DFT results

PBE0-D3(BJ)//ωB97X-D3(BJ) gives the gas-phase reaction e + Hf(O)H₂ → Hf(O)H + H⁺ + 2e (remark: not checked against measurements) a thermochemical threshold Eth(0 K) of 16.50 eV.
DD-RSH-CAM predicts that Ga_Hf in hafnium zirconate (Cmmm) (remark: this charge state isn't settled) has a nearest-neighbor Ga-O distance (charge state +2) of 1.82 Å, a Ga dopant offset from the lattice site at q = +2 of 0.51 Å, a nearest-neighbor Ga-O distance (charge state 0) of 1.95 Å, a Ga dopant offset from the lattice site at q = 0 of 0.14 Å, a nearest-neighbor Ga-O distance (charge state -1) of 2.04 Å and a Ga dopant offset from the lattice site at q = -1 of 0.01 Å.
ωB97M-V//ωB97X-D3(BJ) predicts that gaseous LaCl2(OMe2) (name: dichloro(dimethyl ether)lanthanum) (remark: not checked against measurements) has an EA_adiab of 0.66 eV.
ωB97M-V//ωB97X-D3(BJ) gives the gas-phase dissociation PH2Ph → PHPh + H (remark: not checked against measurements) a dissociation energy at 0 K of 3.26 eV.
r2SCAN+rVV10 predicts that the etch step (*Ge)3GeH + H2O(g) + NH3(g) → (*Ge)3Ge(OH) + H2(g) + NH3(g) (H2O replacing H, with NH3 as the proton's relay) on hydrogen-terminated germanium (111) with one Ge-H bond per top-layer atom (A_cell = 1.25 nm²) (remark: its k-points omit Γ, so the gap may be too wide) has a pre-reaction highest occupied energy level of the slab with respect to vacuum of -4.69 eV, a lowest unoccupied level of the slab relative to the vacuum level before reaction of -3.20 eV and an E_HOMO − E_vac of the slab (after the step, any gaseous product desorbed) of -4.76 eV.
harmonic transition-state theory on r2SCAN+rVV10//rev-vdW-DF2 gives Ir(CH₂CHCH₂)* → Ir(CH₂CHCH)* + H* on Ir(211) (remark: the same calculation in rev-vdW-DF2 missed its lab check on barriers) a lg(k_fwd/s⁻¹) at 200 °C of 9.6, a lg(k_fwd/s⁻¹) at 300 °C of 10.2, a lg(k_fwd/s⁻¹) at 400 °C of 10.6 and a base-10 logarithm of the per-site reverse rate constant in s⁻¹ at 300 °C and unit coverages of 5.6.
HSE06 on r2SCAN geometries predicts that a Ga atom (neighbours O at 1.80, 1.85 and 1.85 Å; nearest metal In at 3.02 Å; 1.98 Å from the defect) at an O vacancy (charge +1; the missing O was bonded to 3 In and 1 Ga; nearest metals In at 1.9 Å, Ga at 2.0 Å, In at 2.7 Å, In at 2.7 Å and In at 3.6 Å) in amorphous indium gallium zinc oxide with an atomic ratio of In:Ga:Zn = 3:1:1 (remark: not checked against measurements; a learned potential made the glass; this method's Ga and In couplings were 30 to 70% too small in two measured radicals; the isotropic part lacks core polarization; this form is never the stable one in HSE06) has a ⁶⁹Ga Fermi-contact hyperfine constant of 431 MHz, a smallest-magnitude ⁶⁹Ga A-tensor principal value of 394 MHz, an intermediate-magnitude principal component of the gallium-69 hyperfine interaction of 399 MHz and a largest-magnitude ⁶⁹Ga A-tensor principal component of 502 MHz.
r2SCAN gives Nᵢ in low quartz (silicon(IV) oxide) (q = -1) (remark: such values missed their lab check; the frozen core may make Si's shifts 10 to 20% too large) an initial-state chemical shift of the silicon 2p binding energy for one atom 2.0 Å from the centre of the defect, referenced to the perfect lattice of -1.12 eV, an initial-state chemical shift of the silicon 2p binding energy for one atom 2.1 Å from the centre of the defect, referenced to the perfect lattice of -1.03 eV, an initial-state chemical shift of the silicon 2p binding energy for one atom 2.3 Å from the centre of the defect, referenced to the perfect lattice of -1.11 eV, an initial-state chemical shift of the silicon 2p binding energy for one atom 3.5 Å from the centre of the defect, referenced to the perfect lattice of -0.99 eV and an initial-state chemical shift of the silicon 2p binding energy for one atom 5.5 Å from the centre of the defect, referenced to the perfect lattice of -1.08 eV.
rev-vdW-DF2 predicts that an ordered monolayer of the thiol C11H24OS (R-SH → RS* + ½ H2, R = 11-hydroxyundecyl) on clean Co(0001) (molecular coverage 4.76 nm⁻², 1 per periodic cell) (remark: not checked against measurements) has a monolayer formation energy per molecule from the uncoated substrate and the vapor (negative values favorable) of -2.63 eV, a monolayer formation energy per unit area from the uncoated surface and the gas (negative if favourable) of -12.5 eV/nm² and a substrate workfunction (WF) before SAM deposition of 5.23 eV.
r2SCAN predicts that C at the Ru(0001)/TiN(001) coincidence interface (A = 1.01 nm² per solute, coincidence lattice of 16:11 surface meshes, azimuthal rotation 4.3°, TiN strained by 3.1% and -0.2%) (remark: not checked against measurements; an idealized interface, with no sites tried inside the TiN) has a free-surface segregation energy (interstitial, bulk Ru reference, solute on the TiN fracture face, negative = binding) of 0.51 eV.
r2SCAN with semicore states gives an In atom (bonded to 6 O at 2.06 to 2.53 Å) in amorphous indium gallium zinc oxide with an atomic ratio of In:Ga:Zn = 3:1:2 (quenched sample no. 6, free of defects) (remark: such values missed their lab check, which had only other elements; a learned potential made the glass) a ¹¹⁵In nuclear quadrupole coupling constant (C_Q) of -124 MHz.
rev-vdW-DF2 gives the reaction MoO2Br2(g) + 10 SiH3Cl(g) → MoSi2(s) + SiBr2(g) + 5 SiCl2(g) + 2 SiO(g) + 15 H2(g) (remark: this method missed its lab check, putting depositions too far uphill) a reaction energy (electronic) of 7.78 eV, a reaction free energy at 200 °C with each gas at 1 bar of 0.01 eV, a reaction free energy at 300 °C with each gas at 1 bar of -1.43 eV and a reaction free energy at 400 °C with each gas at 1 bar of -2.89 eV.